Calculated properties

Q: What does r²SCAN give for La₂Pt₄In₃ (space group C2/m)?
A: The density ρ is 10.97 g/cm³, the decomposition energy (negative if stable) is 90 meV atom⁻¹, the cohesive energy is 5.09 eV per atom and the D(EF) is 0.49 per eV per atom.

Q: What does PBEsol give for Zr7N8 (space group P-1)?
A: The G-modulus is 155 GPa and the Young's modulus of elasticity is 383 GPa.

Q: What does r2SCAN (on a learned potential's structures, which DFT didn't relax again where its forces were small, with any size correction from that potential's own relaxations) give for β-gallium oxide?
A: The O vacancy migration barrier along the lowest-energy path is 1.34 eV.

Task: estimate the r²SCAN result for InZr₄Te₈ (space group R3̄m).
Answer: bulk modulus B0 17 GPa

Task: estimate the r²SCAN result for Zr₄₀Al₁₀C₂₀N (space group Amm2) (spin polarisation off).
Answer: heat of formation -0.74 eV per atom

Task: estimate the HSE06 result for Mn2Fe(CN)6 (space group P-31m).
Answer: computed smallest direct gap 4.93 eV

Q: What does r2SCAN+rVV10 give for Pt₂Cd (space group Fd3̄m)?
A: The G-modulus is 38 GPa and the Young's modulus of elasticity is 107 GPa.

Q: What does r2SCAN+U give for Ba3Fe2O6 (space group I4/mmm)?
A: The bulk modulus B0 is 105 GPa.

Q: What does r2SCAN+rVV10 give for CuAu-I ordered In₀.₅Ga₀.₅As?
A: The G-modulus is 36 GPa and the Young's modulus of elasticity is 92 GPa.

Task: estimate the r²SCAN result for Sc₃P₂Te (space group P6₃/mmc).
Answer: density ρ 4.33 g/cm³, decomposition energy (negative if stable) -9 meV atom⁻¹, cohesive energy 5.18 eV per atom and D(EF) 0.27 per eV per atom

Q: What does the study of doping limits (r2SCAN+rVV10, against HSE06's band edges) give for Zn₂Ge₂SbAs₃ (space group C2)?
A: The n-type pinning energy below the CBM is 0.21 eV, the p-type doping limit relative to the valence band maximum is -0.41 eV and the lower of the two doping limits, each measured into the gap from its band edge is -0.41 eV.

Task: estimate the HSE06 result for hexagonal lithium zinc antimonide.
Answer: computed VBM–CBM gap 1.01 eV

Q: What does r²SCAN give for La2Pd4GaGe3 (space group P4mm)?
A: The G-modulus is 36 GPa and the Young's modulus of elasticity is 97 GPa.

Q: What does r²SCAN give for the Ir₄Al₁₃ (110) surface (space group C2/m) (remark: perhaps lowered by a distortion)?
A: The surface formation energy is 1.35 J/m^2.

Task: estimate the r²SCAN result for CoCu (space group R-3m).
Answer: G-modulus 81 GPa and Young's modulus of elasticity 213 GPa

Task: estimate the r2SCAN+U result for Ba7SrCu24O32 (space group Fmmm).
Answer: heat of formation -1.36 eV per atom